[r²SCAN] scheelite-type PWO (I41/a), face: (0 0 1): mean surface energy of the equilibrium morphology = 0.34 J m⁻², dominant facet family's share of the equilibrium crystal shape (ECS) area = 47 %, flatness of the equilibrium crystal habit = 1, elongation of the Wulff shape = 1.02, Wulff shape sphericity Ψ = 0.92, formation energy of a 5 nm nanoparticle = -2.043 eV per atom